{"compound": "amorphous ternary oxide containing gallium and zinc in a mole ratio of 2 to 1", "system": "Ga atom (bonded to 4 O; 2.75 Å from the defect) at interstitial H (charge -1; as a hydroxyl; nearest metals Ga at 2.4 Å, Zn at 2.5 Å, Ga at 2.7 Å, Zn at 2.8 Å and Ga at 2.9 Å)", "method": "HSE06 on r2SCAN geometries", "remark": "such values missed their lab check; a learned potential made the glass; metals trap two of the electrons; includes a lasting rearrangement of the glass", "quadrupole coupling C_Q of ⁷¹Ga [MHz]": 17.8}
{"compound": "amorphous ternary oxide containing gallium and zinc in a mole ratio of 5 to 1", "system": "Ga atom (bonded to 6 O at 1.89 to 2.11 Å), sample 5, generated by quenching, no defect introduced", "method": "LAK on r2SCAN geometries", "remark": "such values missed their lab check; a learned potential made the glass", "quadrupole coupling C_Q of ⁷¹Ga [MHz]": 17.8}
{"compound": "a-InGaZnO (In:Ga:Zn = 1:4:1)", "system": "Ga atom (bonded to 5 O; 3.98 Å from the defect) at an O vacancy holding one H (charge +1; as H on metal; the missing O was bonded to 1 In, 1 Ga and 1 Zn; nearest metals Ga at 1.9 Å, In at 2.1 Å, Zn at 2.2 Å, Ga at 3.5 Å and Zn at 3.6 Å)", "method": "r2SCAN", "remark": "such values missed their lab check; a learned potential made the glass; the sign means little, as η is near 1", "quadrupole coupling C_Q of ⁷¹Ga [MHz]": -18.4, "field-gradient asymmetry η": 0.96}
{"compound": "amorphous In-Ga oxide (In:Ga = 1:5)", "system": "Ga atom (bonded to 4 O; 2.38 Å from the defect) at an O vacancy (charge +2; the missing O was bonded to 3 Ga; nearest metals Ga at 2.1 Å, Ga at 2.4 Å, Ga at 3.0 Å, Ga at 3.1 Å and Ga at 3.6 Å)", "method": "LAK on r2SCAN geometries", "remark": "such values missed their lab check; a learned potential made the glass; includes a lasting rearrangement of the glass", "quadrupole coupling C_Q of ⁷¹Ga [MHz]": -23.1}
{"compound": "amorphous Ga2O3", "system": "Ga atom (bonded to 4 O; 3.40 Å from the defect) at interstitial H (charge -1; as a hydroxyl; nearest metals Ga at 2.4 Å, Ga at 2.6 Å, Ga at 2.8 Å, Ga at 2.8 Å and Ga at 2.9 Å)", "method": "LAK on r2SCAN geometries", "remark": "such values missed their lab check; a learned potential made the glass; metals trap two of the electrons", "quadrupole coupling C_Q of ⁷¹Ga [MHz]": -17.6}